Simulation summary

Crystal & Space group & Case & Method & Remark & Result \\
\hline
CaLa₂Ni₄Ga₂(001) slab & C2/m, No. 12 & film 8.0 angstroms in thickness & hybrid DFT (HSE06) & - & DOS within ~0.2 eV of EF 0.494 states/eV per atom \\
HfZrTa2Se8 & C2/m & sheet, 1 layer & rVV10 & - & DOS within ~0.2 eV of EF 0.404 states/eV per atom \\
Ti3Mo2Zn & - & (101) film, about 9 Å thick ({310} on the underlying cubic axes) & optB86b-vdW & - & DOS within ~0.2 eV of EF 1.145 states/eV per atom \\
BaCuAlSi₂(100) slab & I-4m2, No. 119 & film 6.5 angstroms in thickness & DFT-LDA & doubtful: the average over energy may be far from the value at the Fermi level itself, and can even change the other way & DOS within ~0.2 eV of EF 0.398 states/eV per atom \\
AgCu₂ & - & film, in (11-20) orientation,, ~8 Å slab cut parallel to the {211} planes of the cubic parent structure & HISS & - & DOS within ~0.2 eV of EF 0.197 states/eV per atom \\
NbRhAu & I4mm, No. 107 & - & r2SCAN+SOC & - & DOS within ~0.2 eV of EF 0.591 states/eV per atom; mean magnitude of the group velocity on the Fermi surface 3.706 10⁵ m/s \\
Ni₄InSn₆(100) slab & I-42m, No. 121 & film 10.1 angstroms in thickness & DFT-LDA & - & DOS within ~0.2 eV of EF 0.588 states/eV per atom \\
CuPtSb & Cmce & (001) surface, 12.9 Å film & DFT-LDA & - & DOS within ~0.2 eV of EF 0.503 states/eV per atom \\
Mg₂YAu(100) slab & Cmcm, No. 63 & film 10.9 angstroms in thickness & DFT (r2SCAN) & - & DOS within ~0.2 eV of EF 0.639 states/eV per atom \\
Ru₂Ir₃Co₂(100) slab & C2/m, No. 12 & film 4.3 angstroms in thickness & DFT (PBEsol) & - & DOS within ~0.2 eV of EF 1.527 states/eV per atom; spin polarization around the Fermi energy -15.53 %; maximum atom-resolved spin moment 1.664 μ_B \\
Ni3Fe & P4/nmm & (100) surface, 6.1 Å film & hybrid DFT (HSE06) & - & DOS within ~0.2 eV of EF 0.296 states/eV per atom; spin polarization around the Fermi energy -29.50 %; maximum atom-resolved spin moment 3.266 μ_B \\
Mg₄Pd₅Bi(101) slab & P4/mmm, No. 123 & film 9.5 angstroms in thickness & DFT (r2SCAN) & - & DOS within ~0.2 eV of EF 0.437 states/eV per atom \\